Simulation summary

Within LDA, ScHfIrAg (space group F-43m) is found to have an average DOS within approximately ±0.2 eV of the Fermi level of 0.751 states/eV per atom and a Fermi-surface average of vF of 3.970 10⁵ m/s. Ni₃Sn (space group P6₃/mmc) ((0001) biaxial strain, ε = +1.6%) was studied in HSE06, where its average DOS within approximately ±0.2 eV of the Fermi level equals 0.342 states/eV per atom, its strain energy per atom equals 6.584 meV atom⁻¹ and its ⟨σ∥⟩ (tension positive) equals 5.040 GPa. Within PBEsol, CaNiSiGe₂ (space group I4mm) (in the unit cell of CaPtSiGe₂) is found to have an average DOS within approximately ±0.2 eV of the Fermi level of 0.378 states/eV per atom, an intraband plasma frequency ωp (isotropic average) of 4.938 eV, an in-plane Drude plasma frequency of 5.237 eV, a bare c-axis plasma frequency ωp,c of 4.275 eV, a direction-averaged resistivity scaling figure of merit (ρ0λ) of 14.84 10⁻¹⁶ Ω m² and an in-plane ρλ product of 13.58 10⁻¹⁶ Ω m². Within HSE06, BaMgCu₂ (space group R-3m) is found to have an average DOS within approximately ±0.2 eV of the Fermi level of 0.474 states/eV per atom, a Fermi-surface average of vF of 6.551 10⁵ m/s, an isotropic shear modulus μ (Hill approximation) of 14.40 GPa, an aggregate Young's modulus Y (VRH) of 37.88 GPa, an elastic stiffness constant C11 of 65.54 GPa and an elastic stiffness constant C12 of 34.83 GPa. LaRhAs (space group I4₁md) ((001) biaxial strain, ε = -0.75%) was studied in r²SCAN+SOC, where its average DOS within approximately ±0.2 eV of the Fermi level equals 0.514 states/eV per atom, its strain energy per atom equals 0.930 meV atom⁻¹ and its ⟨σ∥⟩ (tension positive) equals -0.859 GPa. Within PBEsol, ZrCoNiSi₂ (space group I-4m2) (+1% [001] uniaxial strain) is found to have an average DOS within approximately ±0.2 eV of the Fermi level of 0.776 states/eV per atom, a DOS spin polarization near EF of 4.05 %, a largest on-site spin moment of 0.083 Bohr magnetons, a strain energy per atom of 0.886 meV atom⁻¹ and an axial stress under uniaxial loading (tensile positive) of 1.398 GPa. Within r²SCAN+SOC, Hf₅AlN₄ (space group I4/m) (P = 6 GPa) is found to have an average DOS within approximately ±0.2 eV of the Fermi level of 0.291 states/eV per atom. Within PBEsol, CoCuPd₈ (space group Cmmm) (P = 3 GPa) is found to have an average DOS within approximately ±0.2 eV of the Fermi level of 1.520 states/eV per atom, a DOS spin polarization near EF of -38.42 % and a largest on-site spin moment of 2.118 Bohr magnetons. Mg₇In (space group Fm-3m) was studied in PBEsol, where its average DOS within approximately ±0.2 eV of the Fermi level equals 0.426 states/eV per atom, its isotropic shear modulus μ (Hill approximation) equals 22.33 GPa, its aggregate Young's modulus Y (VRH) equals 56.33 GPa, its elastic stiffness constant C11 equals 60.98 GPa, its elastic stiffness constant C12 equals 28.56 GPa and its elastic stiffness constant C44 equals 27.66 GPa. Within HSE06, YScIrNi (space group F-43m) is found to have an average DOS within approximately ±0.2 eV of the Fermi level of 0.432 states/eV per atom and a Fermi-surface average of vF of 7.309 10⁵ m/s. Within PBEsol, rock salt InAs ((001) biaxial strain, ε = -2%) is found to have an average DOS within approximately ±0.2 eV of the Fermi level of 0.540 states/eV per atom, a Fermi-surface average of vF of 8.551 10⁵ m/s, a strain energy per atom of 11.31 meV atom⁻¹ and a ⟨σ∥⟩ (tension positive) of -4.124 GPa. TiZr₂Zn₃ (space group P4/mmm) was studied in SOGGA, where its average DOS within approximately ±0.2 eV of the Fermi level equals 0.318 states/eV per atom. Within HSE06, PdMn₇ (space group Fm-3m) is found to have an average DOS within approximately ±0.2 eV of the Fermi level of 0.608 states/eV per atom, a DOS spin polarization near EF of -57.36 % and a largest on-site spin moment of 4.333 Bohr magnetons. Ti3TaIn2 (space group P4/mmm) (at 10 GPa) was studied in LDA, where its average DOS within approximately ±0.2 eV of the Fermi level equals 0.647 states/eV per atom. Within HSE06, W₂GaC (space group R3m) ((0001) biaxial strain, ε = +1.2%) is found to have an average DOS within approximately ±0.2 eV of the Fermi level of 0.440 states/eV per atom, a Fermi-surface average of vF of 6.285 10⁵ m/s, a strain energy per atom of 3.375 meV atom⁻¹ and a ⟨σ∥⟩ (tension positive) of 3.421 GPa. Within MS-PBEl, NbWSi₂C₄ (space group P3m1) is found to have an average DOS within approximately ±0.2 eV of the Fermi level of 0.322 states/eV per atom. Within PBEsol, Ti₂MoAu (space group P4/mmm) is found to have an average DOS within approximately ±0.2 eV of the Fermi level of 0.846 states/eV per atom, a Fermi-surface average of vF of 3.305 10⁵ m/s, an isotropic shear modulus μ (Hill approximation) of 47.72 GPa, an aggregate Young's modulus Y (VRH) of 131.2 GPa, an elastic stiffness constant C11 of 265.1 GPa and an elastic stiffness constant C12 of 143.1 GPa. FeB-type TiSi (space group Pnma) (under biaxial strain of +1% in the (001) plane, other dimensions fixed) was studied in r²SCAN+D3(BJ), where its average DOS within approximately ±0.2 eV of the Fermi level equals 0.271 states/eV per atom, its strain energy per atom equals 3.382 meV atom⁻¹ and its ⟨σ∥⟩ (tension positive) equals 3.705 GPa. Within HSE06, Ba2AuSb (space group P4/mmm) is found to have an average DOS within approximately ±0.2 eV of the Fermi level of 0.246 states/eV per atom and a Fermi-surface average of vF of 6.149 10⁵ m/s. Rh₂ZnSi (space group P4/mmm) was studied in HSE06, where its average DOS within approximately ±0.2 eV of the Fermi level equals 0.265 states/eV per atom, its Fermi-surface average of vF equals 6.936 10⁵ m/s, its isotropic shear modulus μ (Hill approximation) equals 77.56 GPa, its aggregate Young's modulus Y (VRH) equals 206.3 GPa, its elastic stiffness constant C11 equals 382.6 GPa and its elastic stiffness constant C12 equals 111.9 GPa. Within WC, ZnCuTeF (space group P4/nmm) is found to have an average DOS within approximately ±0.2 eV of the Fermi level of 0.308 states/eV per atom. Within r²SCAN-L, YRh₂NiB (space group P4/mmm) (-1% [100] uniaxial strain) is found to have an average DOS within approximately ±0.2 eV of the Fermi level of 0.071 states/eV per atom, a strain energy per atom of 1.224 meV atom⁻¹ and an axial stress under uniaxial loading (tensile positive) of -2.810 GPa. Ti₂InAl₃ (space group Cmmm) was studied in PBEsol, where its average DOS within approximately ±0.2 eV of the Fermi level equals 0.462 states/eV per atom, its isotropic shear modulus μ (Hill approximation) equals 72.84 GPa, its aggregate Young's modulus Y (VRH) equals 178.6 GPa, its intraband plasma frequency ωp (isotropic average) equals 3.704 eV, its direction-averaged resistivity scaling figure of merit (ρ0λ) equals 17.74 10⁻¹⁶ Ω m² and its ν_VRH equals 0.226. Within PBEsol, BaLa₂Se₃ (space group P-3m1) ([11-20]–[0001] shear strain: +1.2%) is found to have an average DOS within approximately ±0.2 eV of the Fermi level of 0.466 states/eV per atom, a strain energy per atom of 0.671 meV atom⁻¹ and a shear component of the stress tensor of 0.614 GPa.